Computed values

Crystal & System & Functional & Remark & Defect-induced Ge 2p core-level binding-energy shift without final-state effects, for an individual atom 2.0 Å from the defect centre [eV] & Defect-induced Si 2p core-level binding-energy shift without final-state effects, for an individual atom 2.0 Å from the defect centre [eV] & Defect-induced Ge 2p core-level binding-energy shift without final-state effects, for an individual atom 2.1 Å from the defect centre [eV] & Defect-induced Si 2p core-level binding-energy shift without final-state effects, for an individual atom 2.1 Å from the defect centre [eV] & Defect-induced Ge 2p core-level binding-energy shift without final-state effects, for an individual atom 3.5 Å from the defect centre [eV] & Defect-induced initial-state Si 2p binding-energy shift averaged over 2 atoms 3.6 Å from the defect center [eV] \\
\hline
pseudomorphic Si0.5Ge0.5 on Si(001) & Ge vacancy (charge 0; 4.9 Å into the Si0.5Ge0.5 from the interface; nearest its centre are Ge at 2.0 Å, Si at 2.0 Å and Ge at 2.1 Å) in a stack & PBEsol on HSE06 geometries & atoms' shifts narrowly missed their lab check; one small model of the interface & 0.04 & 0.40 & 0.06 & 0.30 & 0.13 & 0.28 \\